First-principles data

Q: What does r2SCAN+rVV10 give for the reaction F* + Hf(NEtMe)4 → NEtMe* + HfF(NEtMe)3 (Hf(NEtMe)4 = tetrakis(ethylmethylamido)hafnium) on amorphous SiO2 with 4.1 F per nm² (1.45 nm² cell) (remark: one patch of a glass that a learned potential made; the slab has a lower form)?
A: The bond distance of the new N-Si bond in the final state is 1.68 angstrom.

Task: estimate the transition-state theory on r2SCAN+rVV10 result for tricarbonyl(trimethylenemethane)ruthenium adsorbed on a full inhibitor layer of diethyl disulfide (bound by Et2S2 → 2 C2H5S*; 2.8 per nm²), less one molecule per cell, on bare TiN(100) (1.78 nm² cell, gas at 10 Pa) (remark: not checked against measurements; with estimated vibrations).
Answer: log10 of the equilibrium site occupancy (fraction of sites) by the intact molecule at 250 °C, neglecting reactions -5.5

Q: What does transition-state theory on rev-vdW-DF2//r2SCAN+rVV10 give for MoCl5 adsorbed on a full inhibitor layer of (dimethylamino)trimethylsilane (bound by SiMe3(NMe2) + H* → SiC3H9* + C2H7N; 3.3 per nm²), less one molecule per cell, on Si0.5Ge0.5(100), with OH on each dimer's Si and H on its Ge, on alternate sides of the row (1.22 nm² cell) (remark: not checked against measurements; an electron may have moved between the precursor and the surface; one random arrangement of the alloy; with estimated vibrations)?
A: The Arrhenius Ea for molecular desorption at 400 °C is 0.86 eV, the log10 of the rate coefficient for molecular desorption in s⁻¹ at 250 °C is 8.1, the log10 of the rate coefficient for molecular desorption in s⁻¹ at 400 °C is 10.0 and the log10 of the rate coefficient for molecular desorption in s⁻¹ at 550 °C is 11.1.

Task: estimate the HSE06-D3(BJ)//r2SCAN+rVV10 result for the reaction MoO2Cl2 → MoOCl2* + O* on Si(100)-(2×1):NH2,H (one pair per dimer, NH2 confined to one side of the dimer row) (1.18 nm² cell) (remark: r2SCAN+rVV10 missed its lab check on barriers; an approximate top, which may be no true saddle; its electronic state is in doubt).
Answer: barrier height measured from the adsorbed state 0.54 eV and energy of the transition state with respect to the separated reactants -0.81 eV

Q: What does r2SCAN+rVV10 give for the reaction Ru(EtCp)2 → C14H17Ru* + H* (by C-H scission; Ru(EtCp)2 = bis(ethylcyclopentadienyl)ruthenium) at a full inhibitor layer of (dimethylamino)trimethylsilane (bound by SiMe3(NMe2) → SiC5H14N* + ½ H2; 1.9 per nm²) on bare Cu(110) (1.08 nm² cell) (remark: not checked against measurements)?
A: The energy of the transition state with respect to the separated reactants is 1.09 eV, the barrier height measured from the adsorbed state is 1.93 eV, the transition-state energy difference between the inhibited and uninhibited surfaces (inhibited − uninhibited, each at its best site) is 1.53 eV and the energy change of reaction from isolated reactants to adsorbed products is 0.04 eV.

Q: What does optB88-vdW//r2SCAN+rVV10 give for the reaction [C6H6N]* + WOCl4 → Cl* + [C6H6N]WOCl3 at a full inhibitor layer of aniline (bound by aniline + OH* → C6H6N* + H2O; 4.5 per nm²) on amorphous Al2O3 film surface with an areal OH density of 7.2/nm² (1.11 nm² cell) (remark: not checked against measurements; one patch of a glass that a learned potential made; the slab has a lower form)?
A: The energy of the separated products relative to the separated reactants is -0.04 eV.

Task: estimate the rev-vdW-DF2//r2SCAN+rVV10 result for (cyclopentadienyl)tris(dimethylamido)hafnium adsorbed on a full inhibitor layer of butyltrihydroxysilane (bound by Si(nBu)(OH)3 → SiC4H11O3* + ½ H2; 5.1 per nm²), less one molecule per cell, on bare Ru(0001) (1.57 nm² cell) (remark: not checked against measurements; the reference layer relaxed to a lower form).
Answer: adsorption energy for molecular (undissociated) adsorption, negative if favourable -0.61 eV

Q: What does optB88-vdW//r2SCAN+rVV10 give for tricarbonyl(trimethylenemethane)ruthenium adsorbed on hydroxylated monoclinic HfO2(-111) slab with a terminal OH density of 2.3 nm⁻² and a bridging OH density of 2.3 nm⁻² (1.31 nm² cell) (remark: not checked against measurements)?
A: The adsorption energy for molecular (undissociated) adsorption, negative if favourable is -0.90 eV.

Q: What does transition-state theory on r2SCAN+rVV10 give for the reaction Mo(CO)6 → Mo(CO)5* + CO at a full inhibitor layer of octylphosphonic acid (bound by OctPO3H2 + NH2* → PC8H18O3* + NH3; 4.3 per nm²) on a-Si3N4 surface bearing 4.3 NH2 groups and 4.3 NH groups per nm² (1.16 nm² cell, gas at 10 Pa) (remark: not checked against measurements; from a constrained structure, not a true saddle; its edge-sharing tetrahedra may be unusually reactive; one patch of a glass that a learned potential made; other bonds change too; the slab has a lower form; with estimated vibrations)?
A: The log10 of the pre-exponential factor for the reaction from the adsorbed state in s⁻¹ at 250 °C is 12.2 and the log10 of the first-order rate constant for reaction of the adsorbed species, in s⁻¹, at 250 °C is -69.9.

Q: What does transition-state theory on rev-vdW-DF2//r2SCAN+rVV10 give for the reaction SiH2I2 → SiH2I* + I* at a full inhibitor layer of butanethiol (bound by BuSH → C4H9S* + ½ H2; 6.1 per nm²), less one molecule per cell, on pristine W(110) (1.48 nm² cell, gas at 10 Pa) (remark: not checked against measurements; from a constrained structure, not a true saddle; the inhibitors move aside, over an unknown barrier; the reference layer relaxed to a lower form; the top may be a constrained point on the way into the layer; with estimated vibrations)?
A: The log10 of the first-order rate constant for reaction of the adsorbed species, in s⁻¹, at 400 °C is 9.4.

Q: What does optB88-vdW//r2SCAN+rVV10 give for the reaction [C4H9S]* + MoCl5 → Cl* + [C4H9S]MoCl4 at a full inhibitor layer of butanethiol (bound by BuSH → C4H9S* + ½ H2; 6.1 per nm²) on pristine Co(0001) (1.47 nm² cell) (remark: not checked against measurements)?
A: The energy change of reaction from isolated reactants to adsorbed products is -0.40 eV.

Task: estimate the r2SCAN+rVV10 result for tetrakis(dimethylamido)hafnium adsorbed on a full inhibitor layer of bis(dimethylamino)dimethylsilane (bound by SiMe2(NMe2)2 + H* → SiC4H12N* + C2H7N; 2.8 per nm²) on wurtzite-structure (B4) CoO(0001) with 5.7 bridging OH per nm², standing in for the native oxide of cobalt (1.40 nm² cell) (remark: not checked against measurements).
Answer: adsorption energy for molecular (undissociated) adsorption, negative if favourable -0.66 eV